formula & space group & case & method & remark & result \\
\hline
Cu6PdAl7Se14 & P-4m2 & - & PBEsol & - & volume per atom 21.4 Å³ per atom \\
SrMn3HfN5 & Cmcm, no. 63 & - & HSE06 & - & max. atomic moment 3.55 Bohr magnetons; J_s 0.00 T; energy change from FM to the most stable non-FM ordering -182 meV per magnetic atom \\
CoMoOF5 & P1, no. 1 & - & r²SCAN+U+rVV10 & - & volume per atom 12.7 Å³ per atom \\
V6SiC3 & P21/m & - & r2SCAN & - & volume per atom 10.8 Å³ per atom \\
NiAl5O6(OH)6 & Pmn2_1, no. 31 & - & r²SCAN+U & - & ρ 3.65 g/cm³; energy relative to competing phases 15 meV/atom \\
Mn3S4 & C2/m & - & r²SCAN+rVV10 & the magnetic order is undecided & total magnetic moment per atom 0.00 μB/atom \\
Cu4MgO3 & P2, no. 3 & - & r2SCAN & - & formation energy -0.94 eV per atom \\
Li5Fe2AlO8 & C2, no. 5 & - & r²SCAN+U & - & bulk elastic modulus 125 GPa \\
SrNiO(BO3) & Pnma & - & r²SCAN+U & the magnetic order is undecided & total magnetic moment per atom 0.14 μB/atom \\
Ba8Sc2Cr4Hf5V2As2O20 & P4/mmm, no. 123 & double counting: following, bands: pbesol, kelvin: 600 & PBEsol+DMFT at 600 K, paramagnetic & - & PM-state E_gap (DMFT) 0.0 eV; DMFT mass enhancement 2.20; DMFT-calculated electronic heat capacity coefficient per f.u. 130.3 mJ/(mol K²); maximum single-axis long-lived local moment of the paramagnetic phase from DMFT 1.19 Bohr magnetons; highest DMFT-calculated instantaneous local moment along the quantization axis 2.34 Bohr magnetons \\
Li6TiSi & Pmn2_1, no. 31 & - & r2SCAN & - & formation energy -0.17 eV per atom \\
Na3FeSc2Ir2O9 & R3m & - & r2SCAN & - & formation energy -2.07 eV per atom \\
MnRu2Se5 & Pmn2_1, no. 31 & - & r²SCAN+rVV10 & - & formation energy -0.59 eV per atom \\
Mg2MnRuN4 & I-4m2, no. 119 & - & r2SCAN & - & max. atomic moment 3.01 Bohr magnetons; J_s 0.14 T; magnitude of the spin polarisation P at the Fermi energy 85 %; energy change from FM to the most stable non-FM ordering -67.5 meV per magnetic atom \\
Hf2Fe2BeSiH2 & C2/m, no. 12 & - & PBEsol & - & ρ 9.91 g/cm³; energy relative to competing phases 158 meV/atom; density of states at the Fermi level 0.79 per eV per atom \\
HgGa6GeAs8 & F-43m, no. 216 & (110) face & r2SCAN & - & E_vac − E_VBM 4.68 eV \\
BiMnV2Te2 & P-3m1, no. 164 & - & r²SCAN+rVV10 & - & formation energy -0.38 eV per atom \\
CuAu-ordered Ga2SbAs & P-4m2 & - & r²SCAN+rVV10 & - & formation energy -0.29 eV per atom \\
Rb3Mg4Ga4NOF24 & Cm & - & r2SCAN & - & formation energy -3.04 eV per atom \\
Fe5Co4Sn & R-3m & - & r2SCAN & - & ρ 8.68 g/cm³; energy relative to competing phases 80 meV/atom; cohesive energy 4.66 eV per atom; density of states at the Fermi level 0.27 per eV per atom \\
Na2AgSiO4 & P4/nmm & - & HSE06 & - & formation energy -1.68 eV per atom \\
L21 Fe2CrGa & Fm-3m, no. 225 & - & PBEsol & - & elastic shear modulus 109 GPa; elastic modulus (E) 286 GPa \\
murdochite (PbCu6O8) & - & - & r²SCAN+U & - & formation energy -0.84 eV per atom \\
Heusler Ru2TiSn & Fm-3m & - & r2SCAN & - & formation energy -0.65 eV per atom \\